[ωB97M-V/C-PCM//B3LYP-D4] Si–C bond scission by water in the low-k SiOCH cluster model Si(OSiH₃)₃–CH₃ under aqueous conditions, 3 further explicit waters, in pure water, associative path (remark: this method missed its lab check): Gibbs energy of the reactant complex relative to the separated reactants (25 °C) = 31.0 kJ/mol, Gibbs energy of the first transition state relative to the separated reactants (Si-O forms and 2 H transfers, 25 °C) = 125.4 kJ/mol, Gibbs energy of the second transition state relative to the separated reactants (Si-C breaks and H transfer, 25 °C) = 213.2 kJ/mol, Gibbs energy of the product complex relative to the separated reactants (25 °C) = -64.4 kJ/mol
[ωB97X-D3(BJ)] gaseous SbI3, name: antimony triiodide: Hirshfeld charge on the Sb atom = 0.30 e, Hirshfeld charge on each I atom = -0.10 e
[HSE06 on r²SCAN geometries] amorphous In-Ga-O with In:Ga = 3:1, In atom (neighbours O at 2.17, 2.24, 2.24, 2.24 and 2.31 Å; nearest metal Ga at 2.96 Å; 1.95 Å from the defect) with the most spin in its sphere at an O vacancy holding one H (charge 0; as H on metal; the missing O was bonded to 4 In; nearest metals In at 1.9 Å, In at 2.0 Å, In at 2.4 Å, In at 3.8 Å and In at 3.8 Å) (remark: a learned potential made the glass; it may ionize in a larger cell; this form is never the stable one in HSE06): net s spin on the atom (in its PAW sphere) = 0.156 electrons, net p spin on the atom (in its PAW sphere) = 0.060 electrons, net d spin on the atom (in its PAW sphere) = 0.007 electrons
[HSE06 + Boltzmann transport with a constant mean free path] Mo₆YSe₈ in R3̄, no. 148, r2SCAN structure (remark: not checked against measurements): transverse orbital magnetoresistance Δρ/ρ (averaged over three axes, with field times mean free path at 100 T nm) = 1.4 %, transverse orbital magnetoresistance Δρ/ρ (averaged over three axes, with field times mean free path at 1000 T nm) = 42 %, longitudinal orbital magnetoresistance Δρ/ρ (averaged over three axes, with field times mean free path at 100 T nm) = 0.69 %, longitudinal orbital magnetoresistance Δρ/ρ (averaged over three axes, with field times mean free path at 1000 T nm) = 27 %
[r²SCAN+rVV10//rev-vdW-DF2] reaction Mo(PhEt)2* + O* → Mo(PhEt)* + cyclo[C(CH2CH3)(O)CHCHCHCHCH]* on Mo(321), PhEt: ethylbenzene (remark: this method puts whole depositions too far uphill): reaction energy (each species adsorbed separately) = 1.05 eV
[r²SCAN+rVV10] SiO₂(101) surface (α-cristobalite) bearing 4.9 OH/nm² as single silanols, reaction O-MoCl4* + NH3 → O-MoCl3(NH2)* + HCl (co-reactant's ligand exchange; following O-H* + MoCl5 → O-MoCl4* + HCl; the grafted Mo is bonded to one O of the surface), 1.63 nm² cell: Bader charge of the reacting Mo atom at the transition state = 2.27 e, Bader charge of the reacting Cl atom at the transition state = -0.34 e, Bader charge of the reacting N atom at the transition state = -1.16 e, Bader charge of the reacting H atom at the transition state = 0.34 e
[a mean-field microkinetic model on rev-vdW-DF2 (worse than guessing on published processes)] thermal ALD of RuSi using RuH₂(PF₃)₄ followed by SiH₃Cl on Ru/Si-terminated CsCl-type RuSi(110), doses: 10 Pa for 2 s then 100 Pa for 10 s, with 5 s purges (remark: this model missed its lab check; growth from the precursor alone may be false; some by-products' volatility is assumed; saturation is unsure, as dense layers rebuild the surface; self-limited growth, off the film's composition; the precursor alone deposits more if its residues can form a compound; not yet steady; growth that counts as self-limited may still rise with the dose): net Ru growth per cycle (300 °C) = 0.76 atoms/nm², net Si growth per cycle (300 °C) = 1.1 atoms/nm²
[CCSD(T)//ωB97X-D3(BJ)] the gas-phase dissociative ionization e⁻ + MoF5(OH) → MoF5⁺ + OH + 2 e⁻ (remark: not checked against measurements; some of this molecule's thresholds have a large triples correction): thermochemical threshold energy at 0 K = 12.97 eV
[LAK on r²SCAN geometries] a-In–Ga–Zn–O with cation ratio In:Ga:Zn = 1:3:2, Ga atom (bonded to 5 O; 3.86 Å from the defect) at an O vacancy (charge +2; the missing O was bonded to 1 In, 1 Ga and 1 Zn; nearest metals Zn at 2.4 Å, In at 2.5 Å, Ga at 2.8 Å, Zn at 3.1 Å and Zn at 3.3 Å) (remark: such values missed their lab check; a learned potential made the glass): quadrupole coupling C_Q of ⁷¹Ga = 30.3 MHz
[r²SCAN+rVV10 on rescaled rev-vdW-DF2 geometries] substitutional W at a lattice site 2.2 Å below the stepped Ir(211) surface (remark: the same calculation in rev-vdW-DF2 missed its lab check on pure metals): substitution energy (W taken from solid W, Ir returned to solid Ir) = -1.44 eV, segregation energy (from the like site 4.6 Å deep, negative if this site is favored) = -0.36 eV
[RPBE//r²SCAN+rVV10] HBr/MgO(100) (11.4 molecules nm⁻² adsorbed on the clean surface), removal of one surface atom as MgBr2(g), 1.41 nm² cell (remark: not checked against measurements; a rebuilt layer, which a real surface needn't reach; an upper bound): removal energy (at the easiest site found, with any ligands taken from the surface) = 1.46 eV
[r2SCAN meta-GGA] a-InGaZnO₄, O atom (bonded to 1 In, 1 Ga and 1 Zn; 2.62 Å from the defect) at an O vacancy holding one H (charge +1; as H on metal; the missing O was bonded to 1 Ga and 2 Zn; nearest metals Zn at 1.9 Å, Zn at 2.1 Å, Ga at 2.1 Å, Zn at 2.8 Å and In at 3.3 Å) (remark: such values missed their lab check; a learned potential made the glass; includes a lasting rearrangement of the glass): quadrupole coupling C_Q of ¹⁷O = 4.96 MHz, field-gradient asymmetry η = 0.43
[scalar-relativistic LDA] isolated neutral Cd–Hf diatomic system, lowest electronic state found, relative to the separate atoms (remark: not checked against measurements): interaction energy (0.4 Å apart) = 7731.7 eV, interaction energy (0.45 Å apart) = 5335.2 eV, interaction energy (0.5 Å apart) = 3759.9 eV, interaction energy (0.6 Å apart) = 2018.5 eV, interaction energy (0.7 Å apart) = 1151.0 eV, interaction energy (0.8 Å apart) = 671.3 eV
[optB88-vdW//rev-vdW-DF2] Co(CO)₂ on Co/Si-terminated CoSi(100) with 8.5 preadsorbed SiCl per nm², 1.17 nm² cell (remark: the same calculation in rev-vdW-DF2 missed its lab check on clean surfaces; the layer rearranges into a higher form than its reference, and a lower one may exist; the search may have missed a lower arrangement of the layer): formation energy (against Co(s), CH4(g), H2O(g) and H2(g)) = 3.17 eV, change in adsorption energy from the clean surface (positive if weaker) = 1.08 eV
[PW6B95-D3(BJ)//ωB97X-D3(BJ)] reactant complex of the gas-phase protolysis Si(CH3)3(N(CH3)2) + HCl → SiCl(CH3)3 + HN(CH3)2, singlet (remark: not checked against measurements): enthalpy at 298 K relative to the separated reactants = -46.1 kJ/mol
[PBE0-D3(BJ) on r²SCAN+rVV10 geometries] Si₄O₅N₂ (amorphous), one CO molecule (remark: not checked against measurements; a learned potential made the glass; for the intact gas, which may also react with the glass; in some cells a lower site may be missing): barrier to diffusion (highest point of the easiest path through the glass, relative to the lowest site, median over 5 cells) = 1.94 eV
[rev-vdW-DF2] otherwise H-saturated Si(110) surface, band of the Si-H stretch of SiH bonded to three Si (one mode per cell) at the reacting site after the step SiH2Cl2(g) → SiHCl2* + H* (at two bonded surface atoms (bare Ge and bare Ge)), 1.3 nm² cell (remark: the product may have lower forms): harmonic wavenumber = 2091 cm-1
[ωB97M-V//ωB97X-D3(BJ)] splitting of a free SiOBr molecule into neutral SiO and Br fragments (remark: not checked against measurements): bond dissociation energy at 0 K = 1.04 eV
[RPBE] As_2O≡Ga• centre near the interface of Al₂O₃ on Ga-terminated GaAs(001), 0.5 Å into the GaAs from interface 2, the lower cation-terminated (001) face of GaAs against Al2O3, total charge 0, reaction: among the atoms of Ga• + HCl, a step that breaks Ga-As, O-Al, O-Al and O-H and forms Ga-H, Al-O and O-Al (remark: one path at one site in one model; an end point may not be fully relaxed; may include a change elsewhere in the stack; not checked against measurements): reaction energy from separated reactants to separated products = 1.61 eV
[HSE06 hybrid DFT] interstitial H near the interface of monoclinic HfO2(001) on amorphous SiO2, 0.5 Å into the amorphous SiO2 from interface 2, bonded to 1 O at charge +1, bonded to 2 Hf at charge -1 (remark: one site in one model; the H stays a proton, with its electrons on the stack's own atoms): net spin moment (charge state 0) = 1 μB, length of the H atom's shortest bond, to O (charge state 0) = 0.962 Å, intrinsic atomic orbital (IAO) charge of the H atom (charge state 0) = 0.40 e, largest Hirshfeld spin of one atom, on Hf (charge state 0) = 0.49 μB
[B3LYP-D4/C-PCM] the aqueous cleavage of the Ge-H bond of Ge(SiH3)3-H (a cluster model of SiGe) by HF2⁻, 3 further explicit waters, etchant at 1 mol/L, direct path with no adduct (remark: this method missed its lab check; ωB97M-V's barriers for Ge and SiGe are far above those from measured etch rates): Gibbs energy rise at 25 °C (between the two points that set ωB97M-V's barrier) = 141.6 kJ/mol
[CCSD(T)//ωB97X-D3(BJ)] gaseous Si2Cl6, name: hexachlorodisilane (HCDS): vertical ionization energy = 10.75 eV, adiabatic ionization energy = 9.87 eV
[ωB97M-V//ωB97X-D3(BJ)] gaseous MoOClI, name: chloroiodooxomolybdenum: Mo 4d share of the extra electron's orbital in the relaxed anion = 77 %, Mo 5s share of the extra electron's orbital in the relaxed anion = 18 %, root-mean-square radius of the extra electron's orbital in the relaxed anion = 1.5 Å
[r²SCAN+rVV10//rev-vdW-DF2] SiCl₃CH₂CHCH₂(ads) → CH₂CHCH₂(ads) + SiCl₃(ads) on δ-Ni₂Si(100) with Ni termination, axes b < a < c (remark: the same calculation in rev-vdW-DF2 missed its lab check): activation barrier from the adsorbed reactant = 1.67 eV, energy of the transition state relative to the gas-phase reactant = -0.34 eV
[scalar-relativistic ωB97M-V] an isolated pair of neutral Nb and Ir atoms, lowest electronic state found, relative to the separate atoms (remark: not checked against measurements): interaction energy (0.35 Å apart) = 10576.2 eV, interaction energy (0.4 Å apart) = 7262.2 eV, interaction energy (0.45 Å apart) = 5073.2 eV, interaction energy (0.5 Å apart) = 3584.9 eV, interaction energy (0.6 Å apart) = 1922.2 eV, interaction energy (0.7 Å apart) = 1106.5 eV
[scalar-relativistic ωB97M-V] an isolated pair of neutral Fe atoms, lowest electronic state found, relative to the separate atoms (remark: not checked against measurements): interaction energy (0.25 Å apart) = 7369.4 eV, interaction energy (0.3 Å apart) = 4737.8 eV, interaction energy (0.35 Å apart) = 3216.8 eV, interaction energy (0.4 Å apart) = 2282.1 eV, interaction energy (0.45 Å apart) = 1596.2 eV, interaction energy (0.5 Å apart) = 1108.7 eV
[ωB97X-D3(BJ)] transition state of the gas-phase ligand exchange CoCp2 + AlH3 → CoHCp + AlH2Cp, doublet path, step 1 of 2: Co-C distance (bond that the reaction breaks) = 2.08 Å, Co-C Mayer bond order (bond that the reaction breaks) = 1.47, Al-H distance (bond that the reaction breaks) = 1.61 Å, Al-H Mayer bond order (bond that the reaction breaks) = 0.83, Co-H distance (bond that the reaction forms) = 2.36 Å, Co-H Mayer bond order (bond that the reaction forms) = 0.13
[HSE06 hybrid DFT] oxygen interstitial (O_i) in amorphous Ga-Zn oxide with Ga:Zn = 5:1, at a site where it rests at charge 0 as a peroxide ion, with O bonded to Ga at 1.84 Å, and O bonded to Ga at 1.87 Å, Ga at 1.93 Å (remark: a learned potential made the glass; not checked against measurements, and a related check on crystals missed; a single hole may be bound too weakly; one site in one model; a lower form of another sort isn't counted): transition level below conduction band (0/-1) = 1.27 eV, transition level below conduction band (-1/-2) = 2.02 eV, transition level above valence band (0/-1) = 2.11 eV, transition level above valence band (-1/-2) = 1.36 eV
[PBEsol on HSE06 geometries] bixbyite In₂O₃, Ca on the In site (Ca_In), charge 0, spin 1/2, on the In site with 6 O at a mean 2.18 Å, about C1 symmetry, nucleus: Ca with 6 O at 2.27 to 2.42 Å, part of the defect, 2.42 Å from the atom with the most spin (remark: a lower, rearranged state exists; the isotropic part lacks core polarization): isotropic ⁴³Ca hyperfine coupling a = 1.55 MHz, axial ⁴³Ca hyperfine coupling b (A∥ = a + 2b) = -0.17 MHz
[RPBE//rev-vdW-DF2] an adlayer of CH3O on Ni/Si-terminated NiSi(010) (axes b < a < c), 1.16 nm² cell (remark: not checked against measurements; the surface itself rearranges; may be far too high, as forms that rebuild the surface were set aside): mean formation energy per adsorbate (10.4 per nm², against CH4(g), H2O(g) and H2(g)) = 1.39 eV
[optB88-vdW//rev-vdW-DF2] surface reaction MoO₂Br₂_ad → MoO₂Br_ad + Br_ad on Si-terminated MoSi₂(112) (tetragonal phase) in the presence of 12.1 coadsorbed O per nm², 1.24 nm² cell (remark: this method puts whole depositions too far uphill; the surface itself rearranges; the layer rearranges into a higher form than its reference, and a lower one may exist; it may split as it lands; the layer has a lower arrangement that the search missed; may include a further rebuilding of the surface): reaction energy (each species adsorbed separately) = 0.14 eV
[PBEsol + a wind-force scattering model] Au in Fm3̄m, no. 225, jump of one solute W atom into a neighboring Au vacancy, 2.92 Å jump with fractional vector 0, 0.5, 0.5 (remark: the same calculation in r2SCAN missed its lab check; the functionals differ widely; not relaxed in its magnetic state; may depend on the cell's size): electron-wind coefficient K, the wind's effective charge times the resistivity (negative if pushed along the electron flow) (current along the jump) = -734 μΩ cm